Calculated properties

- HF<sub>2</sub>⁻ attack on a Si(OH)<sub>3</sub>-Ge(SiH<sub>3</sub>)<sub>3</sub> cluster representing SiGe with Si–Ge bond rupture in aqueous medium, plus 3 explicit H2O, etchant conc. 1 M, proceeding associatively: ωB97M-V/SMD//B3LYP-D4 (remark: this method missed its lab check) G(reactant complex) − G(separated reactants) at 25 °C 9.0 kJ mol⁻¹, Gibbs free energy of the first transition state (Si-F bond formation and H transfer) relative to the separated reactants at 25 °C 47.6 kJ mol⁻¹, G<sub>rel</sub> of the 1st intermediate (adduct, T = 25 °C, referenced to separated reactants) 23.3 kJ mol⁻¹, Gibbs free energy of the second intermediate (bond cleaved, new group on the central atom) relative to the separated reactants at 25 °C -16.1 kJ mol⁻¹, Gibbs free energy of TS3 (H transfer) relative to the separated reactants at 25 °C 12.8 kJ mol⁻¹, Gibbs free energy change from the separated reactants to the product complex at 25 °C -88.1 kJ mol⁻¹
- Si-Ge bond oxidation of the SiGe model cluster Si(GeH<sub>3</sub>)<sub>3</sub>-GeH<sub>3</sub> by aqueous peroxyacetic acid/HF, 3 additional explicit water molecules, 1 M preassociated etchant, single-step oxidation: r2SCAN-D4/SMD//B3LYP-D4 (remark: this method missed its lab check) G(reactant complex) − G(separated reactants) at 25 °C 24.2 kJ mol⁻¹, transition-state Gibbs free energy relative to separated reactants, Si-O and Ge-O formation, Si-Ge and O-O cleavage and 3 H transfers at 25 °C 94.9 kJ mol⁻¹, Gibbs free energy change from the separated reactants to the product complex at 25 °C -370.4 kJ mol⁻¹
- aqueous-phase Ge–O bond scission by F⁻ in the Ge(OH)<sub>3</sub>-OSiH<sub>3</sub> model cluster for the oxide of SiGe, plus 6 explicit H2O, etchant conc. 1 M, proceeding associatively: PBE0-D3(BJ)/SMD//B3LYP-D4 (remark: this method missed its lab check) G(reactant complex) − G(separated reactants) at 25 °C -4.5 kJ mol⁻¹, Gibbs free energy of the first transition state (Ge-F bond formation) relative to the separated reactants at 25 °C 29.0 kJ mol⁻¹, relative Gibbs energy of the intermediate adduct (25 °C, separated reactants taken as zero) 1.7 kJ mol⁻¹, ΔG(isolated reactants → transition state 2) for cleavage of the Ge–O bond at 25 °C 47.3 kJ mol⁻¹, Gibbs free energy change from the separated reactants to the product complex at 25 °C 16.3 kJ mol⁻¹
- aqueous cleavage of the Ge-F bond of Ge(OH)3-F by F⁻, plus 3 explicit H2O, etchant conc. 1 M, proceeding associatively: ωB97M-V/C-PCM//B3LYP-D4 (remark: this method missed its lab check) G(reactant complex) − G(separated reactants) at 25 °C -4.4 kJ mol⁻¹, Gibbs free energy of the first transition state (Ge-F bond formation) relative to the separated reactants at 25 °C 5.7 kJ mol⁻¹, relative Gibbs energy of the intermediate adduct (25 °C, separated reactants taken as zero) -31.4 kJ mol⁻¹, ΔG(isolated reactants → transition state 2) for cleavage of the Ge–F bond at 25 °C 2.5 kJ mol⁻¹, Gibbs free energy change from the separated reactants to the product complex at 25 °C -3.8 kJ mol⁻¹
- the aqueous cleavage of the Sn-O bond of Sn(OH)3-OSn(OH)3 (a cluster model of SnO2) by HF2⁻, 3 further explicit waters, etchant at 1 mol/L, a path on which the metal first binds the new group: LC-ωPBE-D3(BJ)/SMD//B3LYP-D4 (remark: this method missed its lab check; includes the metal's uptake of water; the metal may hold too few waters; forms with a further bridge, which can be much lower, were left out) G(reactant complex) − G(separated reactants) at 25 °C -83.4 kJ mol⁻¹, Gibbs free energy of the first transition state (Sn-F bond formation and H transfer) relative to the separated reactants at 25 °C -64.7 kJ mol⁻¹, Gibbs free energy of the first intermediate (bond intact, new non-water ligand on the metal) relative to the separated reactants at 25 °C -111.0 kJ mol⁻¹, Gibbs free energy of TS2 (Sn–F bond formation) relative to the separated reactants at 25 °C -77.3 kJ mol⁻¹, ΔG(IM2) relative to isolated reactants (bond unbroken, new metal-bound group other than H₂O, T = 25 °C) -147.9 kJ mol⁻¹, Gibbs free energy of TS3 (Sn-O bond cleavage) relative to the separated reactants at 25 °C -91.4 kJ mol⁻¹
- Si–N bond cleavage in SiF<sub>3</sub>-N(CH<sub>3</sub>)SiH<sub>3</sub> (a cluster model of SiCN) by F⁻ in aqueous solution, plus 3 explicit H2O, etchant conc. 1 M, proceeding associatively: LC-ωPBE-D3(BJ)/SMD//B3LYP-D4 (remark: this method missed its lab check) G(reactant complex) − G(separated reactants) at 25 °C 39.3 kJ mol⁻¹, G<sub>rel</sub> of the 1st intermediate (adduct, T = 25 °C, referenced to separated reactants) -14.3 kJ mol⁻¹, Gibbs free energy of TS2 (Si–O bond formation) relative to the separated reactants at 25 °C 20.7 kJ mol⁻¹, G<sub>rel</sub> of intermediate 2 (adduct, 25 °C, reference: reactants at infinite separation) 13.0 kJ mol⁻¹, G(TS3, 2 H transfers) − ΣG(isolated reactants) at 25 °C 17.6 kJ mol⁻¹, G(INT3, adduct) − G(separated reactants) at 25 °C -50.2 kJ mol⁻¹
- OH⁻ attack on a Zr(OH)<sub>3</sub>-OZr(OH)<sub>3</sub> cluster representing ZrO<sub>2</sub> with Zr–O bond rupture in aqueous medium, no added explicit water, 1 mol L⁻¹ etchant, hydrolytic cleavage path: ωB97M-V/SMD//B3LYP-D4 (remark: this method missed its lab check; includes the metal's uptake of water; the metal may hold too few waters; with so few waters the separated reactants lie too high, so the etchant seems too reactive; forms with a further bridge, which can be much lower, were left out) G(reactant complex) − G(separated reactants) at 25 °C -90.8 kJ mol⁻¹, free energy barrier to Zr–O bond breaking measured from the isolated reactants at 25 °C -8.2 kJ mol⁻¹, Gibbs free energy change from the separated reactants to the product complex at 25 °C -8.8 kJ mol⁻¹
- aqueous Si-O scission with NH<sub>3</sub> as the etching species (Si(OSiH<sub>3</sub>)<sub>3</sub>-OH cluster for SiO<sub>2</sub>), plus 3 explicit H2O, etchant conc. 1 M, proceeding associatively: LC-ωPBE-D3(BJ)/SMD//B3LYP-D4 (remark: this method missed its lab check) G(reactant complex) − G(separated reactants) at 25 °C 21.8 kJ mol⁻¹, Gibbs free energy of TS2 (2 H transfers) relative to the separated reactants at 25 °C 130.8 kJ mol⁻¹, G<sub>rel</sub> of intermediate 2 (adduct, 25 °C, reference: reactants at infinite separation) 131.3 kJ mol⁻¹, Gibbs free energy of TS3 (H transfer) relative to the separated reactants at 25 °C 132.4 kJ mol⁻¹
- H<sub>3</sub>PO<sub>4</sub>-aided aqueous reaction of water with the SiO<sub>2</sub> model cluster Si(OSiH<sub>3</sub>)<sub>2</sub>Cl-OSiH<sub>3</sub> that breaks the Si–O bond, plus 3 explicit H2O, etchant conc. 1 M, proceeding associatively: ωB97M-V/C-PCM//B3LYP-D4 (remark: this method missed its lab check) G(reactant complex) − G(separated reactants) at 25 °C 36.0 kJ mol⁻¹, G<sub>rel</sub> of intermediate 2 (adduct, 25 °C, reference: reactants at infinite separation) 44.5 kJ mol⁻¹, Gibbs free energy of TS3 (Si-O bond cleavage) relative to the separated reactants at 25 °C 57.1 kJ mol⁻¹
- aqueous cleavage of the Ge-O bond of GeH(GeH3)2-OH (a cluster model of germanium) by water, associative mechanism, in pure water, 3 extra water molecules treated explicitly: ωB97M-V/SMD//B3LYP-D4 (remark: this method missed its lab check) G(reactant complex) − G(separated reactants) at 25 °C 12.8 kJ mol⁻¹, relative Gibbs energy of the intermediate adduct (25 °C, separated reactants taken as zero) 101.5 kJ mol⁻¹, Gibbs free energy change from the separated reactants to the product complex at 25 °C 11.4 kJ mol⁻¹
- aqueous Ti-O scission with HF as the etching species (TiF<sub>3</sub>-OTi(OH)<sub>3</sub> cluster for TiO<sub>2</sub>), 3 extra explicit H2O, [etchant] = 1 M, incoming ligand coordinates to the metal first: LC-ωPBE-D3(BJ)/SMD//B3LYP-D4 (remark: this method missed its lab check; includes the metal's uptake of water; the metal may hold too few waters; forms with a further bridge, which can be much lower, were left out) G(reactant complex) − G(separated reactants) at 25 °C -26.0 kJ mol⁻¹, Gibbs free energy of the first transition state (Ti-F bond formation and H transfer) relative to the separated reactants at 25 °C 5.1 kJ mol⁻¹, Gibbs free energy of the first intermediate (bond intact, new non-water ligand on the metal) relative to the separated reactants at 25 °C -60.1 kJ mol⁻¹, free energy of the hydrogen-transfer transition state TS2 with respect to the isolated reactants at 25 °C -24.1 kJ mol⁻¹, ΔG(IM2) relative to isolated reactants (bond unbroken, new metal-bound group other than H₂O, T = 25 °C) -45.6 kJ mol⁻¹, Gibbs free energy of TS3 (Ti-O bond cleavage) relative to the separated reactants at 25 °C -9.8 kJ mol⁻¹
- Si-Si bond cleavage in Si(SiH<sub>3</sub>)(OH)<sub>2</sub>-SiH<sub>3</sub> (a cluster model of silicon) by F⁻ in aqueous solution, plus 2 explicit H2O, etchant conc. 1 M, proceeding associatively: ωB97M-V/SMD//B3LYP-D4 (remark: this method missed its lab check) G(reactant complex) − G(separated reactants) at 25 °C 1.0 kJ mol⁻¹, Gibbs free energy of the first transition state (Si-F bond formation) relative to the separated reactants at 25 °C 28.5 kJ mol⁻¹, G<sub>rel</sub> of the 1st intermediate (adduct, T = 25 °C, referenced to separated reactants) 12.4 kJ mol⁻¹, free energy of the Si–Si cleavage transition state TS2 at 25 °C relative to the reactants at infinite separation 25.7 kJ mol⁻¹, Gibbs free energy of the second intermediate (bond cleaved, new group on the central atom) relative to the separated reactants at 25 °C 6.4 kJ mol⁻¹, Gibbs free energy of TS3 (H transfer) relative to the separated reactants at 25 °C 8.0 kJ mol⁻¹
- hydrolytic cleavage of Si(CH<sub>3</sub>)<sub>2</sub>(OH)-OSiH<sub>3</sub> (model cluster for low-k SiOCH) at its Si–O bond with the aid of NH<sub>3</sub> in aqueous medium, plus 3 explicit H2O, etchant conc. 1 M, proceeding associatively: ωB97M-V/SMD//B3LYP-D4 (remark: this method missed its lab check) G(reactant complex) − G(separated reactants) at 25 °C 28.2 kJ mol⁻¹, relative Gibbs energy of the intermediate adduct (25 °C, separated reactants taken as zero) 81.0 kJ mol⁻¹, ΔG(isolated reactants → transition state 2) for cleavage of the Si–O bond at 25 °C 83.8 kJ mol⁻¹, Gibbs free energy change from the separated reactants to the product complex at 25 °C 32.0 kJ mol⁻¹
- aqueous cleavage of the Si-O bond of Si(OH)3-OAs(OH)2 (a cluster model of arsenic-doped oxide) by water (helped by NH3), plus 3 explicit H2O, etchant conc. 1 M, proceeding associatively: ωB97M-V/SMD//B3LYP-D4 (remark: this method missed its lab check) G(reactant complex) − G(separated reactants) at 25 °C 14.6 kJ mol⁻¹, Gibbs free energy of the first transition state (Si-O bond formation and H transfer) relative to the separated reactants at 25 °C 63.0 kJ mol⁻¹, relative Gibbs energy of the intermediate adduct (25 °C, separated reactants taken as zero) 41.6 kJ mol⁻¹, ΔG(isolated reactants → transition state 2) for cleavage of the Si–O bond at 25 °C 53.9 kJ mol⁻¹, Gibbs free energy change from the separated reactants to the product complex at 25 °C 19.0 kJ mol⁻¹
- hydrolytic cleavage of the silicon–germanium bond of the SiGe model compound SiH<sub>2</sub>(GeH<sub>3</sub>)-GeH<sub>3</sub> by H2O in an aqueous medium, in water alone, 1 additional explicit solvent water, direct route with no adduct: LC-ωPBE-D3(BJ)/SMD//B3LYP-D4 (remark: this method missed its lab check) G(reactant complex) − G(separated reactants) at 25 °C 21.2 kJ mol⁻¹, activation free energy with respect to the isolated reactants at 25 °C (Si–Ge scission with Si–O formation and H transfer) 158.5 kJ mol⁻¹, Gibbs free energy change from the separated reactants to the product complex at 25 °C -26.8 kJ mol⁻¹
- aqueous reaction Si(CH<sub>3</sub>)(OH)<sub>2</sub>-CH<sub>3</sub> + H2O (Si–C cleavage, low-k organosilicate cluster model), explicit solvation +3 H2O, pure water, dissociative mechanism: ωB97M-V/SMD//B3LYP-D4 (remark: this method missed its lab check) G(reactant complex) − G(separated reactants) at 25 °C 12.0 kJ mol⁻¹, Gibbs energy of the first transition state relative to the separated reactants (Si-C breaks and 3 H transfers, 25 °C) 202.9 kJ/mol, G<sub>rel</sub> of the intermediate (bond cleaved without replacement, T = 25 °C, isolated reactants as zero) 112.5 kJ mol⁻¹, Gibbs free energy change from the separated reactants to the product complex at 25 °C -81.7 kJ mol⁻¹
- aqueous-phase Si-N cleavage by HF + H3PO4 in Si(OH)3-NHSi(OH)3 (SiN cluster model), 3 further explicit waters, etchant at 1 mol/L, its parts already together, associative path: ωB97M-V/SMD//B3LYP-D4 (remark: this method missed its lab check) G(reactant complex) − G(separated reactants) at 25 °C 27.6 kJ mol⁻¹, relative Gibbs energy of the intermediate adduct (25 °C, separated reactants taken as zero) -7.9 kJ mol⁻¹, ΔG(isolated reactants → transition state 2) for cleavage of the Si–N bond at 25 °C 1.4 kJ mol⁻¹, Gibbs free energy change from the separated reactants to the product complex at 25 °C -61.8 kJ mol⁻¹
- aqueous Ge-Si scission with HF as the etching species (Ge(SiH<sub>3</sub>)(OH)<sub>2</sub>-SiH<sub>3</sub> cluster for SiGe), 4 extra explicit H2O, [etchant] = 1 M, direct route, no adduct: ωB97M-V/C-PCM//B3LYP-D4 (remark: this method missed its lab check) G(reactant complex) − G(separated reactants) at 25 °C 19.4 kJ mol⁻¹, Gibbs free energy change from the isolated reactants to the first transition state, where the germanium–fluorine bond forms and the germanium–silicon bond breaks, at 25 °C 155.0 kJ mol⁻¹, G(intermediate) − G(separated reactants) at 25 °C (bond broken, new group on the center) 153.4 kJ mol⁻¹, Gibbs free energy of TS2 (2 H transfers) relative to the separated reactants at 25 °C 151.5 kJ mol⁻¹, Gibbs free energy change from the separated reactants to the product complex at 25 °C -22.3 kJ mol⁻¹
- wet-etch reaction in which aqueous HF<sub>2</sub>⁻ breaks the Si-Si bond of silicon modeled as a SiF<sub>3</sub>-SiH<sub>2</sub>OH cluster, plus 3 explicit H2O, etchant conc. 1 M, proceeding associatively: ωB97M-V/C-PCM//B3LYP-D4 (remark: this method missed its lab check) G(reactant complex) − G(separated reactants) at 25 °C 1.7 kJ mol⁻¹, Gibbs free energy of the first transition state (Si-F bond formation) relative to the separated reactants at 25 °C 8.4 kJ mol⁻¹, G<sub>rel</sub> of the 1st intermediate (adduct, T = 25 °C, referenced to separated reactants) -26.7 kJ mol⁻¹, ΔG(TS2, Si–F formation + H transfer) vs. separated reactants at 25 °C -1.5 kJ mol⁻¹, G<sub>rel</sub> of intermediate 2 (adduct, 25 °C, reference: reactants at infinite separation) -9.4 kJ mol⁻¹, ΔG<sub>TS3</sub> relative to the separated reactants, Si-Si cleavage, 25 °C 24.6 kJ mol⁻¹
- aqueous HCl-assisted H<sub>2</sub>O<sub>2</sub> oxidation of the Si-H bond of SiH<sub>2</sub>(GeH<sub>3</sub>)-H, a cluster model for SiGe, 3 additional explicit water molecules, 1 M preassociated etchant, single-step oxidation: LC-ωPBE-D3(BJ)/SMD//B3LYP-D4 (remark: this method missed its lab check) G(reactant complex) − G(separated reactants) at 25 °C 29.9 kJ mol⁻¹, transition-state Gibbs free energy relative to separated reactants, Si-O and H-O formation, Si-H and O-O cleavage and H transfer at 25 °C 164.4 kJ mol⁻¹, Gibbs free energy change from the separated reactants to the product complex at 25 °C -405.4 kJ mol⁻¹
- Si-H bond oxidation by H<sub>2</sub>SO<sub>5</sub> in aqueous solution (Si cluster model Si(SiH<sub>3</sub>)<sub>2</sub>(OH)-H), stepwise oxidation mechanism, with 3 additional explicit waters, etchant as a preformed complex at 1 M: r2SCAN-D4/SMD//B3LYP-D4 (remark: this method missed its lab check) G(reactant complex) − G(separated reactants) at 25 °C 15.6 kJ mol⁻¹, ΔG<sub>TS1</sub> vs. isolated reactants (Si–O bond making plus 2 H transfers, T = 25 °C) 64.0 kJ mol⁻¹, relative Gibbs energy of the intermediate adduct (25 °C, separated reactants taken as zero) 36.3 kJ mol⁻¹, free energy of the second transition state with respect to the isolated reactants, H–O bond making, Si–H bond breaking, O–O bond breaking and 2 H transfers, 25 °C 76.1 kJ mol⁻¹, Gibbs free energy change from the separated reactants to the product complex at 25 °C -422.1 kJ mol⁻¹
- OH⁻/N(CH<sub>3</sub>)<sub>4</sub>⁺ etching of the Ge-H bond of the Ge(GeH<sub>3</sub>)<sub>3</sub>-H cluster (model for Ge) in water, direct mechanism with no adduct intermediate, 3 additional explicit waters, preformed etchant complex at 1 mol/L: ωB97M-V/C-PCM//B3LYP-D4 (remark: this method missed its lab check) G(reactant complex) − G(separated reactants) at 25 °C 36.0 kJ mol⁻¹, G(intermediate) − G(separated reactants) at 25 °C (bond broken, new group on the center) 110.9 kJ mol⁻¹, free energy of the hydrogen-transfer transition state TS2 with respect to the isolated reactants at 25 °C 112.0 kJ mol⁻¹, Gibbs free energy change from the separated reactants to the product complex at 25 °C 16.7 kJ mol⁻¹
- water attack facilitated by NH<sub>3</sub>(aq) on the SiN_x model cluster SiH(OH)<sub>2</sub>-NHSiH<sub>3</sub> with rupture of the Si–N bond, plus 3 explicit H2O, etchant conc. 1 M, proceeding associatively: PBE0-D3(BJ)/SMD//B3LYP-D4 (remark: this method missed its lab check) G(reactant complex) − G(separated reactants) at 25 °C 11.4 kJ mol⁻¹, Gibbs free energy of the first transition state (Si-O bond formation and H transfer) relative to the separated reactants at 25 °C 48.6 kJ mol⁻¹, G<sub>rel</sub> of the 1st intermediate (adduct, T = 25 °C, referenced to separated reactants) 41.2 kJ mol⁻¹, free energy of the hydrogen-transfer transition state TS2 with respect to the isolated reactants at 25 °C 50.2 kJ mol⁻¹, G<sub>rel</sub> of intermediate 2 (adduct, 25 °C, reference: reactants at infinite separation) 24.9 kJ mol⁻¹, Gibbs free energy change from the separated reactants to the product complex at 25 °C -18.6 kJ mol⁻¹
- wet-etch reaction in which aqueous NH<sub>2</sub>O⁻ breaks the Si-Si bond of silicon modeled as a SiH(OH)<sub>2</sub>-SiH<sub>3</sub> cluster, plus 3 explicit H2O, etchant conc. 1 M, proceeding associatively: ωB97M-V/SMD//B3LYP-D4 (remark: this method missed its lab check) G(reactant complex) − G(separated reactants) at 25 °C -26.5 kJ mol⁻¹, Gibbs free energy of the first transition state (Si-O bond formation) relative to the separated reactants at 25 °C 5.5 kJ mol⁻¹, G<sub>rel</sub> of the 1st intermediate (adduct, T = 25 °C, referenced to separated reactants) -8.9 kJ mol⁻¹, free energy of the Si–Si cleavage transition state TS2 at 25 °C relative to the reactants at infinite separation 2.0 kJ mol⁻¹, Gibbs free energy of the second intermediate (bond cleaved, new group on the central atom) relative to the separated reactants at 25 °C -20.9 kJ mol⁻¹, Gibbs free energy of TS3 (H transfer) relative to the separated reactants at 25 °C -20.0 kJ mol⁻¹